Simulation summary

HSE12 gives tetragonal zinc bromide ZnBr2(110) (space group I-42d, #122) (6.1 Å slab) an E_vac − E_VBM of 8.12 eV.
LDA gives tetragonal hafnium zirconium tin sulfide HfZrSn2S8(100) (space group I-4m2, #119) (12.5 Å slab) an E_vac − E_VBM of 6.00 eV.
r²SCAN predicts that orthorhombic La2OSe2(110) (space group Cmc2_1, #36) (16.1 Å slab) has an E_vac − E_VBM of 5.12 eV.
HSEsol predicts that tetragonal AgCuHgSiS4(100) (space group I-4, #82) (5.5 Å slab) has an E_vac − E_VBM of 6.55 eV.
SG4 gives the (010) surface of Zn2SeTe (space group Cm) (8.3 Å film) an E_vac − E_VBM of 5.32 eV.
r2SCAN+rVV10 gives the (10-10) surface of BaMnP2Se8 (space group P-3) (10.5 Å film) an E_vac − E_VBM of 5.91 eV.
SCAN+rVV10 gives monoclinic Mg3S2Se(010) (space group Cc, #9) (6.1 Å slab) an E_vac − E_VBM of 6.18 eV.
rMS-RPBEl predicts that rhombohedral rubidium chromium fluoride RbCrF6(11-20) (space group R-3, #148) (7.5 Å slab) has an E_vac − E_VBM of 7.78 eV.
HSE06 gives a (111) slab of potassium vanadium bromide K2VBr6 (slab thickness of about 12 Å, indexed in the ordered cell, K atoms nearest the surface replaced with Rb) an E_vac − E_VBM of 6.65 eV.
r²SCAN gives hexagonal gallium aluminum arsenide GaAl2As3(10-10) (space group P6_3mc, #186) (10.4 Å slab) an E_vac − E_VBM of 5.42 eV.
r²SCAN predicts that a 2D sheet of indium tin selenide InSnSe3 has an E_vac − E_VBM of 5.95 eV.
vdW-DF predicts that the (11-20) surface of CdInPSe (space group R3m) (4.2 Å film) has an E_vac − E_VBM of 5.67 eV.
LDA predicts that tetragonal Cs2SeF4Cl2(101) (space group I4/m, #87) (5.8 Å slab) has an E_vac − E_VBM of 6.38 eV.
PBEsol gives the (11-20) surface of InAl2NAs2 (space group P3m1) (7.7 Å film) an E_vac − E_VBM of 5.36 eV.
MS0 predicts that a sheet of LiAlP2S6 has an E_vac − E_VBM of 6.86 eV.
HISS predicts that cubic platinum bismuth selenide PtBiSe(001) (space group P2_13, #198) (6.4 Å slab) has an E_vac − E_VBM of 5.04 eV.
MS0 predicts that monoclinic ScMoO4F(001) (space group C2/m, #12) (14.8 Å slab) has an E_vac − E_VBM of 9.21 eV.
HISS predicts that a (001) slab of potassium sodium zinc selenide KNaZnSe2 (slab thickness of about 8 Å, indexed in the ordered cell, Se atoms nearest the surface replaced with Te) has an E_vac − E_VBM of 5.52 eV.
HSEsol predicts that beta-TaNO(100) (4.9 Å slab) has an E_vac − E_VBM of 7.43 eV.
PBEsol gives a neutral missing Sn atom (V_{Sn}) in a sheet of tin titanium oxide SnTiO3 (30-atom host supercell) (remark: doubtful) an E_vac − E_VBM of 5.83 eV.
HISS gives orthorhombic ordered Rb0.6Li0.4I(010) (space group Immm, #71) (9.1 Å slab) an E_vac − E_VBM of 6.23 eV.
rMS-RPBEl predicts that tetragonal rubidium aluminum oxide RbAlO2(110) (space group I-42d, #122) (15.8 Å slab) has an E_vac − E_VBM of 4.39 eV.
HSEsol gives rhombohedral gold aluminum sulfide AuAlS2(11-20) (space group R-3m, #166) (12.3 Å slab) an E_vac − E_VBM of 6.58 eV.
r2SCAN+SOC gives tetragonal rubidium chloride RbCl2(100) (space group I4/mmm, #139) (9.0 Å slab) an E_vac − E_VBM of 6.09 eV.
r²SCAN gives rhombohedral YZrHCl(11-20) (space group R3m, #160) (7.0 Å slab) an E_vac − E_VBM of 2.88 eV.
HSE06 predicts that trigonal intermetallic Au3In4Bi3(11-20) (space group P3m1, #156) (4.4 Å slab) has an E_vac − E_VBM of 4.21 eV.
LDA predicts that a 2D sheet of rhombohedral CaGe2P2 (space group R-3m, #166) (1-layer) has an E_vac − E_VBM of 4.93 eV.
r²SCAN gives orthorhombic lead tin telluride PbSn2Te3(100) (space group Immm, #71) (9.0 Å slab) an E_vac − E_VBM of 4.63 eV.
r²SCAN predicts that rhombohedral silver zirconium chloride Ag2ZrCl6(0001) (space group R-3, #148) (11.7 Å slab) has an E_vac − E_VBM of 7.12 eV.
r²SCAN predicts that monoclinic calcium zinc arsenide CaZnAs(010) (space group C2/m, #12) (6.3 Å slab) has an E_vac − E_VBM of 3.54 eV.
PBEsol predicts that tetragonal Li2ZnSiS4(100) (space group I-4, #82) (13.8 Å slab) has an E_vac − E_VBM of 6.34 eV.
r2SCAN+D3(BJ)-ATM gives the (100) surface of ZnAs2 (space group P43212) (8.0 Å film) an E_vac − E_VBM of 4.61 eV.